{"compound": "Σ51 (772)[1-10] symmetric tilt grain boundary in bcc Ta", "method": "r²SCAN", "remark": "not checked against measurements", "work of cohesion of the perfect crystal across the grain-boundary planes [J m⁻²]": 5.58}
{"compound": "(11-23)[1-100] STGB in hcp Zr", "method": "r²SCAN", "remark": "not checked against measurements", "work of cohesion of the perfect crystal across the grain-boundary planes [J m⁻²]": 3.84}
{"compound": "(31-41) TB in h.c.p. Ti", "method": "r²SCAN", "remark": "not checked against measurements", "work of cohesion of the perfect crystal across the grain-boundary planes [J m⁻²]": 4.19}
{"compound": "Σ9 (552)/(-1-12)[1-10] asymmetric tilt grain boundary in bcc Fe", "method": "r²SCAN", "remark": "not checked against measurements", "work of cohesion of the perfect crystal across the grain-boundary planes [J m⁻²]": 5.22}
{"compound": "Σ99 (557)[1-10] symmetric tilt grain boundary in diamond-cubic Si", "method": "r²SCAN", "remark": "not checked against measurements", "work of cohesion of the perfect crystal across the grain-boundary planes [J m⁻²]": 3.06}
{"compound": "the Σ3 (771)/(113)[1-10] asymmetric tilt grain boundary in diamond-cubic Ge", "method": "r²SCAN", "remark": "not checked against measurements", "work of cohesion of the perfect crystal across the grain-boundary planes [J m⁻²]": 2.61}